1. amorphous In-Zn-O with In:Zn = 5:1, O atom (bonded to 4 In; 3.84 Å from the defect) at an O vacancy with one H 4.1 Å away (charge +1; as H on metal; the missing O was bonded to 4 In; the metals nearest to the vacant site are In at 2.2 Å, In at 2.3 Å, In at 2.5 Å, In at 2.7 Å and Zn at 2.9 Å): LAK on r²SCAN geometries (remark: such values missed their lab check; a learned potential made the glass) quadrupole coupling C_Q of ¹⁷O 2.10 MHz
2. amorphous indium gallium zinc oxide with an atomic ratio of In:Ga:Zn = 2:1:3, O atom (bonded to 2 In and 2 Zn at 2.03 to 2.20 Å), defect-free, quenched sample 6: HSE06 on r²SCAN geometries (remark: such values missed their lab check; a learned potential made the glass) quadrupole coupling C_Q of ¹⁷O 3.15 MHz
3. amorphous Ga-Zn-O with Ga:Zn = 2:1, O atom (bonded to 3 Ga; 3.16 Å from the defect) at interstitial H (charge -1; as a hydroxyl; nearest metals Ga at 2.5 Å, Zn at 2.6 Å, Ga at 2.7 Å, Zn at 2.7 Å and Zn at 2.9 Å): r²SCAN (remark: such values missed their lab check; a learned potential made the glass; metals trap two of the electrons; includes a lasting rearrangement of the glass) quadrupole coupling C_Q of ¹⁷O 5.66 MHz, field-gradient asymmetry η 0.12
4. amorphous indium gallium zinc oxide with an atomic ratio of In:Ga:Zn = 1:2:1, O atom (bonded to 2 In and 1 Ga; 3.37 Å from the defect) at an O vacancy with one H 3.9 Å away (charge -1; as H on metal; the missing O was bonded to 2 Ga and 1 Zn; the metals nearest to the vacant site are Ga at 1.3 Å, Ga at 2.1 Å, In at 2.1 Å, Ga at 3.3 Å and Ga at 3.4 Å): r²SCAN (remark: such values missed their lab check; a learned potential made the glass; metals trap two of the electrons, and in HSE06 such forms are almost never as stable as charge +1) quadrupole coupling C_Q of ¹⁷O 5.02 MHz, field-gradient asymmetry η 0.30
5. non-crystalline In2O3, O atom (bonded to 3 In at 2.13 to 2.26 Å), defect-free, quenched sample 5: HSE06 on r²SCAN geometries (remark: such values missed their lab check; a learned potential made the glass; the sign means little, as η is near 1) quadrupole coupling C_Q of ¹⁷O 3.16 MHz
6. amorphous indium gallium zinc oxide with an atomic ratio of In:Ga:Zn = 2:3:1, O atom (bonded to 2 In and 1 Zn; 2.86 Å from the defect) at an O vacancy holding one H (charge -1; as H on metal; the missing O was bonded to 3 In; nearest metals In at 1.8 Å, In at 2.3 Å, In at 2.5 Å, Zn at 2.9 Å and Ga at 3.0 Å): HSE06 on r²SCAN geometries (remark: such values missed their lab check; a learned potential made the glass; metals trap two of the electrons, and in HSE06 such forms are almost never as stable as charge +1) quadrupole coupling C_Q of ¹⁷O 6.42 MHz
7. amorphous In-Ga-O with In:Ga = 2:1, O atom (bonded to 2 In and 1 Ga; 2.89 Å from the defect) at interstitial H (charge -1; as a hydroxyl; nearest metals Ga at 2.5 Å, In at 2.6 Å, In at 2.7 Å, Ga at 2.8 Å and In at 3.5 Å): r²SCAN (remark: such values missed their lab check; a learned potential made the glass; it may ionize in a larger cell; metals trap two of the electrons, and in HSE06 such forms are almost never as stable as charge +1) quadrupole coupling C_Q of ¹⁷O 5.86 MHz, field-gradient asymmetry η 0.18
8. amorphous indium gallium zinc oxide with an atomic ratio of In:Ga:Zn = 1:4:1, O atom (bonded to 2 Ga; to 3 Ga without the defect; 2.62 Å from the defect) at an O vacancy holding two H (charge +2; as one H on metal and a hydroxyl; the missing O was bonded to 2 Ga and 1 Zn; nearest metals Ga at 1.8 Å, Ga at 1.9 Å, Zn at 2.6 Å, Ga at 2.9 Å and Ga at 3.7 Å): LAK on r²SCAN geometries (remark: such values missed their lab check; a learned potential made the glass) quadrupole coupling C_Q of ¹⁷O 5.11 MHz
9. amorphous Ga-Zn-O with Ga:Zn = 5:1, O atom (bonded to 2 Ga and 2 Zn; 3.89 Å from the defect) at an O vacancy (charge 0; the missing O was bonded to 3 Ga; nearest metals Ga at 1.5 Å, Ga at 1.6 Å, Ga at 2.3 Å, Ga at 3.4 Å and Ga at 3.4 Å): LAK on r²SCAN geometries (remark: such values missed their lab check; a learned potential made the glass) quadrupole coupling C_Q of ¹⁷O 2.82 MHz
10. amorphous Ga-Zn-O with Ga:Zn = 1:5, O atom (bonded to 2 Ga and 1 Zn; 2.77 Å from the defect) at interstitial H (charge +1; as a hydroxyl; nearest metals Zn at 2.6 Å, Zn at 2.6 Å, Zn at 2.7 Å, Zn at 3.1 Å and Ga at 3.4 Å): HSE06 on r²SCAN geometries (remark: such values missed their lab check; a learned potential made the glass; includes a lasting rearrangement of the glass) quadrupole coupling C_Q of ¹⁷O 5.24 MHz
11. amorphous In-Ga-Zn oxide (In:Ga:Zn = 3:2:1), O atom (bonded to 1 In, 1 Ga and 2 Zn at 1.88 to 2.38 Å), defect-free, quenched sample 6: r²SCAN (remark: such values missed their lab check; a learned potential made the glass) quadrupole coupling C_Q of ¹⁷O -3.08 MHz, field-gradient asymmetry η 0.45
12. amorphous In-Ga-O with In:Ga = 1:5, O atom (bonded to 1 In and 2 Ga; 3.24 Å from the defect) at an O vacancy (charge +2; the missing O was bonded to 3 Ga; nearest metals Ga at 1.9 Å, Ga at 2.2 Å, Ga at 2.8 Å, Ga at 3.0 Å and Ga at 3.3 Å): LAK on r²SCAN geometries (remark: such values missed their lab check; a learned potential made the glass; includes a lasting rearrangement of the glass) quadrupole coupling C_Q of ¹⁷O 5.60 MHz
13. amorphous In-Ga-O with In:Ga = 3:1, O atom (bonded to 3 In and 1 Ga at 2.00 to 2.26 Å), defect-free, quenched sample 5: r²SCAN (remark: such values missed their lab check; a learned potential made the glass) quadrupole coupling C_Q of ¹⁷O -0.84 MHz, field-gradient asymmetry η 0.73
14. a-InGaZnO4 obtained at a quenching rate of 3 K ps⁻¹, O atom (bonded to 1 In, 1 Ga and 1 Zn; 2.75 Å from the defect) at an O vacancy holding one H (charge -1; as H on metal; the missing O was bonded to 1 In, 1 Ga and 1 Zn; nearest metals Ga at 1.6 Å, In at 1.9 Å, Zn at 1.9 Å, Ga at 3.2 Å and In at 3.5 Å): r²SCAN (remark: such values missed their lab check; a learned potential made the glass; metals trap two of the electrons, and in HSE06 such forms are almost never as stable as charge +1; includes a lasting rearrangement of the glass) quadrupole coupling C_Q of ¹⁷O 4.52 MHz, field-gradient asymmetry η 0.72
15. amorphous In-Zn oxide (In:Zn = 2:1), O atom (bonded to 2 In and 2 Zn at 2.00 to 2.09 Å), defect-free, quenched sample 7: HSE06 on r²SCAN geometries (remark: such values missed their lab check; a learned potential made the glass) quadrupole coupling C_Q of ¹⁷O -2.27 MHz
16. amorphous In-Zn-O with In:Zn = 1:5, O atom (bonded to 1 In and 3 Zn; 3.43 Å from the defect) at interstitial H (charge +1; as a hydroxyl; nearest metals Zn at 2.3 Å, Zn at 2.4 Å, Zn at 2.8 Å, Zn at 2.8 Å and Zn at 2.8 Å): r²SCAN (remark: such values missed their lab check; a learned potential made the glass; the sign means little, as η is near 1) quadrupole coupling C_Q of ¹⁷O -2.41 MHz, field-gradient asymmetry η 1